Calculated properties

| Crystal | Space group | Method | Remark | Calculated energy band gap [eV] |
|---|---|---|---|---|
| Y3Os2O10 | P-1, #2 | HSE | - | 0.13 |
| V2TeSe3 | P-6m2 | HSE | - | 0.00 |
| CuAsS | R-3m, #166 | HSE | - | 0.00 |
| YPuO5 | C2/c, #15 | HSE | - | 3.00 |
| KCdCrCl6 | P-31c, #163 | HSE | - | 4.23 |
| NdUBr6 | Amm2 | HSE | 4f levels left out | 1.76 |
| Zr3Ni4Bi2Sb2 | I-42m, #121 | HSE | - | 0.60 |
| Li2NbF6 | P-31m, #162 | HSE | - | 2.30 |